Q: What does DFT-r2SCAN give for InCu₂Gd₂ in P4/mbm, #127?
A: The net magnetic moment is 3.1 μB/atom.

Task: estimate the r²SCAN+rVV10 result for Ta₆Ni₂C₃S₆ in P3̄m1, #164.
Answer: net magnetic moment 0.0 μB/atom

Task: estimate the DFT-r2SCAN result for LiLa2OsO6 in P21/c.
Answer: net magnetic moment 0.0 μB/atom

Task: estimate the DFT-r2SCAN result for Ta₃GaTl₂O₁₀ in P1, #1.
Answer: net magnetic moment 0.0 μB/atom

Task: estimate the HSEsol result for NbAg₂KS₄ in I4̄2m, #121.
Answer: net magnetic moment 0.0 μB/atom

Q: What does r²SCAN+rVV10 give for TaSCl₃ in Pc, #7?
A: The net magnetic moment is 0.0 μB/atom.

Task: estimate the DFT-PBE result for AcAlO₃ in Pm3̄m, #221.
Answer: net magnetic moment 0.0 μB/atom

Task: estimate the DFT-r2SCAN result for Rh₂MnTi in P4/mmm, #123 (remark: the magnetic order is undecided).
Answer: net magnetic moment 0.0 μB/atom

Task: estimate the r²SCAN+rVV10 result for PtBi₂O₂ in I4/mmm, #139.
Answer: net magnetic moment 0.0 μB/atom

Task: estimate the DFT-r2SCAN result for Li2PtO2 in C2/m.
Answer: net magnetic moment 0.0 μB/atom

Q: What does DFT-r2SCAN give for Ta₂BTe₂ in R3̄m, #166?
A: The net magnetic moment is 0.0 μB/atom.

Task: estimate the DFT-r2SCAN result for Hf₂La₂N₇ in C2/m, #12.
Answer: net magnetic moment 0.0 μB/atom

Task: estimate the r²SCAN+U result for Ni₇Na₁₃O₂₀ in P2/m, #10 (remark: the magnetic order is undecided).
Answer: net magnetic moment 0.0 μB/atom

Q: What does DFT-r2SCAN give for Cu₂La₂CaO₆ in I4/mmm, #139?
A: The net magnetic moment is 0.0 μB/atom.

Task: estimate the DFT-r2SCAN result for Hg₄Cs₃F₁₂ in P4/mmm, #123.
Answer: net magnetic moment 0.0 μB/atom

Task: estimate the r²SCAN+U result for FeCoCs₃O₅ in Cmc2₁, #36.
Answer: net magnetic moment 0.0 μB/atom